Q: What does r2SCAN+rVV10 give for C3 Nb4 Sb2 (0001) in R3̄m, no. 166?
A: The work function is 4.49 eV.